Calculated properties

When Zr3N2O3 in Cmc21, #36 (biaxially strained by -2.25% in the (001) plane) is calculated with DFT (PBE), the volume is 14.2 Å^3/atom.
When PbZrN2 in P3m1 is calculated with r2SCAN+rVV10, the volume is 19.9 Å^3/atom.
When Sr2TiNbSe6 in P-3m1 is calculated with DFT (r2SCAN) (remark: doubtful: it includes the strain energy of another functional's geometry), the formation energy from the elements is -1.49 eV/atom.
We ran DFT (PBE) on HfTiNbN3 in Imm2 (remark: doubtful: it includes the strain energy of another functional's geometry) and found that its formation energy from the elements is -1.45 eV/atom.
We ran DFT-LDA on YNiCu in Imma, #74 and found that its mean density of states in a window of roughly ±0.2 eV centred on E_F is 0.708 states/eV per atom.
When Zn2SeTe in R3m, #160 (uniaxial strain ε = -2% along [0001]) is calculated with CHGNet 0.3.0 (machine-learned potential), the E_strained − E_unstrained is 1.180 meV per atom and the uniaxial tensile stress (negative in compression) is -0.711 GPa.
We ran DFT (PBE) on PdNi3GeSi3 in Pm, #6 and found that its lattice constant a is 5.367 Å, its b-axis lattice constant is 3.394 Å, its cell length c is 5.861 Å, its theoretical density is 6.834 g/cm^3, its ⟨d_NN⟩ is 2.344 Å and its β angle of the conventional unit cell is 90.34 °.
We ran DFT (PBEsol) on NaLiSb2F12 in R-3m, #166 and found that its theoretical lowest direct band-gap energy E_dir is 4.903 eV.